DFT results

Task: estimate the HSE06 result for N_O-V_O in sinoite (Si2N2O) (charge 0, spin 1/2, about Cs symmetry, nucleus: Si with 1 O at 1.62 Å and 3 N at 1.72 to 1.73 Å, 3.85 Å from the atom with the most spin, mean of 2 alike) (remark: the isotropic part lacks core polarization).
Answer: smallest-magnitude principal value of the ²⁹Si hyperfine tensor 0.70 MHz, median-magnitude eigenvalue of A(²⁹Si) 1.59 MHz and ²⁹Si principal hyperfine coupling constant of largest magnitude 1.63 MHz

Q: What does RPBE on rescaled rev-vdW-DF2 geometries give for Pt-substituted θ-CuAl2(001) (Al-terminated, one Al → Pt, site depth 2.3 Å) (remark: the same calculation in rev-vdW-DF2 missed its lab check on pure metals)?
A: The E_sub (Pt replacing Al, solid Pt and Al as references) is -1.12 eV and the segregation energy relative to the equivalent site 4.7 Å below the surface (negative if this site is favored) is -0.09 eV.

Task: estimate the r2SCAN+rVV10//rev-vdW-DF2 result for the reaction MoCp2Cl2* + Al(CH3)2* → MoCp2Cl* + Al(CH3)2Cl* on Mo(110) (remark: the same calculation in rev-vdW-DF2 missed its lab check; only an estimate, as no saddle converged).
Answer: transition-state energy relative to the separately adsorbed reactants 1.13 eV

Q: What does r2SCAN give for an O atom (bonded to 3 In and 1 Ga; 3.73 Å from the defect) at interstitial H (charge -1; as H on metal; nearest metals Ga at 1.6 Å, In at 2.2 Å, Zn at 3.2 Å, Zn at 3.3 Å and Zn at 3.3 Å) in amorphous InGaZnO_x (In/Ga/Zn molar ratio 3/1/2) (remark: not checked against measurements; a learned potential made the glass; usually not the lowest form at this charge; without the cell's charged background, about 0.2 eV higher per unit of positive charge; with the core hole its sign may differ)?
A: The initial-state contribution to the O 1s binding energy shift from the average over O atoms in the defect-free film is -0.16 eV and the initial-state O 1s core-level shift (CLS) from the same atom's binding energy in the pristine structure is 0.04 eV.

Q: What does LAK on r2SCAN geometries give for an In atom (bonded to 6 O; 2.25 Å from the defect) at an O vacancy (charge 0; the missing O was bonded to 1 In, 1 Ga and 2 Zn; nearest metals Ga at 1.5 Å, Zn at 1.8 Å, In at 2.3 Å, Zn at 2.6 Å and Ga at 3.4 Å) in amorphous InGaZnO4 (cooled at 270 K/ps) (remark: such values missed their lab check, which had only other elements; a learned potential made the glass; the structure isn't a minimum in HSE06; includes a lasting rearrangement of the glass)?
A: The ¹¹⁵In NMR quadrupolar coupling parameter C_Q is 352 MHz.

Q: What does LDA give for wurtzite GaN with Sb on 4.17% of the cation sites (stress-free, one quasi-random Ga46Sb2N48 cell) (remark: not checked against measurements)?
A: The longitudinal sound velocity v_33^D is 7.67 km/s.

Q: What does rev-vdW-DF2 give for the Si-terminated TiSi(210) slab with TiBr adsorbed (bulk axes b < c < a)?
A: The minimum bond length from adsorbed-species titanium to surface silicon is 2.43 Å, the shortest adsorbate-surface Ti-Ti bond length is 2.77 Å, the minimum bond length from adsorbed-species bromine to surface titanium is 2.73 Å and the Ti–Br bond distance in the adsorbate is 2.50 Å.

Task: estimate the r2SCAN result for C migration by the interstitial mechanism in AuAl2 in Fm-3m (at the highest saddle for diffusion in three dimensions, C next to 2 Al and 1 Au) (remark: rough, from a coarse k-mesh).
Answer: relaxation volume ΔV_rel 9.9 Å^3

Task: estimate the ωB97M-V//ωB97X-D3(BJ) result for the gas-phase dissociation [GaH3]2 → GaH3 + GaH3 (remark: not checked against measurements).
Answer: D_0 0.97 eV

Task: estimate the HSE06-D3(BJ)//r2SCAN+rVV10 result for the reaction Cl* + H* → HCl(g) (recombinative desorption) at two top atoms that surface each other across a trough (Ga-Cl and N-H) on otherwise clean GaN(10-10) surface (1.32 nm² cell) (remark: not checked against measurements).
Answer: reaction energy including product desorption 2.95 eV

Task: estimate the r2SCAN+rVV10 on rescaled r2SCAN geometries result for interstitial H in ZrC in Fm-3m (most stable site, H next to 1 C, H taken from H2 gas) (remark: not checked against measurements).
Answer: solution energy without ZPE correction 0.55 eV and dissolution energy with r2SCAN zero-point correction 0.72 eV

Q: What does BEEF-vdW on rescaled rev-vdW-DF2 geometries give for In in place of one Si atom 3.1 Å below the Si-terminated PtSi(011) surface (axes b < a < c) (remark: the same calculation in rev-vdW-DF2 missed its lab check on pure metals)?
A: The substitutional impurity formation energy (μ_In set by gaseous InH3 minus 3/2 H2, μ_Si by bulk solid Si) is -1.39 eV and the segregation energy relative to the equivalent site 5.1 Å below the surface (negative if this site is favored) is -0.05 eV.

Task: estimate the HSE06 ΔSCF on r2SCAN+rVV10 geometries result for a C atom (bonded to H, N and C; one of 2 alike) of intact adsorbed pyridine on dried amorphous SiO2 substrate with exposed, strained silicon sites and 1.4 × 10¹⁴ free OH groups per cm² (coverage 0.69 per nm²) (remark: its lab check passed, but had no case like this; one small patch, and a learned potential made the glass; the surface is metastable, as it has a lower form; less sure, as electrons probably drifted into a level that the hole pulls down).
Answer: C 1s XPS binding energy referred to the vacuum level of the surface before adsorption and calibrated to a single measured peak 292.83 eV

Q: What does r2SCAN+rVV10 give for the polar Pca2₁ phase of ZrO2 with 6.25 cat.% Y and 6.25 cat.% Nb ((001) film at -2% biaxial strain, one quasi-random Zr28Y2Nb2O64 cell)?
A: The effective coordination number around O is 3.4 and the mean O bond length is 2.125 Å.

Q: What does PBEsol (partly with r2SCAN force constants) + T-matrix and Boltzmann transport give for Fe_Si in 4H-SiC (4H polytype, hexagonal (h) Si site, neutral, 1e20 defects/cm³) (remark: the same calculation in r2SCAN missed its lab check; from a small supercell, whose images affect the defect strongly)?
A: The average mass-only phonon-defect scattering rate at 2 THz is 0.088 ns⁻¹, the average mass-only phonon-defect scattering rate at 3 THz is 0.53 ns⁻¹, the average mass-only phonon-defect scattering rate at 4 THz is 2.2 ns⁻¹, the average mass-only phonon-defect scattering rate at 6 THz is 30 ns⁻¹, the average mass-only phonon-defect scattering rate at 8 THz is 84 ns⁻¹ and the average mass-only phonon-defect scattering rate at 12 THz is 40 ns⁻¹.

Task: estimate the RPBE//rev-vdW-DF2 result for the reaction Al(EtCp)Cl2* → AlCl2* + (EtCp)* on Al/Ni-terminated NiAl(110) (remark: this method puts whole depositions too far uphill).
Answer: surface reaction energy ΔE, each adsorbate in its own cell 0.22 eV

Q: What does harmonic transition-state theory on optB88-vdW//rev-vdW-DF2 give for C2H6* dissociation to 2 CH3* on Ni(111) (remark: the same calculation in rev-vdW-DF2 missed its lab check on barriers)?
A: The 200 °C forward rate constant, log10(k/s⁻¹) is -10.8, the 300 °C forward rate constant, log10(k/s⁻¹) is -7.0, the 400 °C forward rate constant, log10(k/s⁻¹) is -4.3, the log₁₀(k_−1/s⁻¹), reverse step, per site with θ = 1 for each reacting adsorbate, T = 300 °C is -4.0 and the log10 of the reactive uptake coefficient per gas-surface collision at T = 300 °C is -18.4.

Task: estimate the LAK result for an O vacancy in a stack of monoclinic HfO2(010) between TiN(001) electrodes with 3.7 more O per nm² (7.0 Å from the electrode's outer plane at interface 2, in the monoclinic HfO2, at a site bonded to 4 Hf, 9.4×10¹³ per cm²) (remark: one site in one model; the defect moves or rebonds away from this site; includes another atom's leaving its site; only metastable here; includes a wider rearrangement of the stack; not checked against measurements).
Answer: defect formation energy at the electrode Fermi level, referenced to O2 molecules 4.15 eV, electrode scavenging energy for this O, substituting an interior N that is pushed to or towards the interface, negative if favorable 5.42 eV, E_scav(O), this site → pre-existing V_N in the electrode (negative = exothermic) -0.03 eV and energy change on moving this site's O atom to the closer interface (negative if energetically favorable) 1.88 eV

Task: estimate the PBEsol on rescaled r2SCAN geometries (VASP) result for yttrium replacing aluminum at the intrinsic stacking fault on the (111) plane in cubic AlSb in F-43m, No. 216 (charge 0) (remark: not checked against measurements).
Answer: ΔE_seg (site adjacent to the fault plane, nearest position, negative = segregation favored) -0.121 eV

Q: What does transition-state theory on optB88-vdW//r2SCAN+rVV10 give for dichlorobis(cyclopentadienyl)hafnium adsorbed on a full inhibitor layer of aniline (bound by aniline + OH* → C6H6N* + H2O; 4.2 per nm²) on amorphous HfO2 with 6.7 OH/nm² (1.19 nm² cell, gas at 10 Pa) (remark: not checked against measurements; one patch of a glass that a learned potential made; with estimated vibrations)?
A: The lg θ_eq for molecular adsorption at 250 °C, with no reactions considered is -6.0.

Task: estimate the r2SCAN molecular dynamics result for a knocked-on aluminum atom in Al2O3 (corundum structure, bonded to 6 O, 190-atom cell at 0 K, kicked about 3° off [10-10], 37° from pointing at a bonded neighbour, on a line that passes 0.6 Å from the Al atom 2.7 Å ahead, one trajectory after a recoil of 88.7 eV).
Answer: number of surviving Al vacancies 1, number of surviving O vacancies 0.00, final N_int + N_off-site + N_antisite 1, number of atoms that replaced another atom of the same element 2 and final distance of the primary recoil atom from its original lattice site 2.6 Å

Q: What does HSE06 ΔSCF give for an As atom (bonded to 4 Ga at 2.45 to 2.46 Å; 2.1 Å into the GaAs from the interface) in a stack of pseudomorphic In0.5Ga0.5P on GaAs(001) (remark: atoms' shifts narrowly missed their lab check; one small model of the interface; the alloy is an ordered stand-in)?
A: The As 3d core-level shift with respect to the mean binding energy in the GaAs interior is 0.00 eV.

Q: What does RPBE//rev-vdW-DF2 give for the decomposition of surface-bound HCO to surface-bound CO and hydrogen adatom on W(110)?
A: The energy barrier for the surface reaction from the adsorbed initial state is 0.79 eV.

Task: estimate the ωB97M-V//PBE0-D3(BJ) result for the gas-phase reaction B(OtBu)3 + H2S → B(OtBu)2(SH) + tBuOH (remark: not checked against measurements).
Answer: enthalpy of reaction at 298 K 70.9 kJ/mol, reaction free energy at 298 K and 1 bar 58 kJ/mol, reaction free energy at 500 K and 1 bar 48 kJ/mol and reaction free energy at 700 K and 1 bar 36 kJ/mol